(101) BiInSe3 surface (P21/m)
functional: r²SCAN+rVV10
surface energy γ: 0.3 J/m²

wolframite-type magnesium tungstate (P2/c)
functional: MPB, on r²SCAN with the gap of HSE06
lower wavelength bound of a waveguide's anomalous-dispersion regime: 612 nm

alpha-rhodium(III) oxide
functional: PBE0
magnetization M: 0.0 μB per atom

Pt3TlAs (P4mm)
functional: DFT-r2SCAN
mean atomic volume: 19 Å³ per atom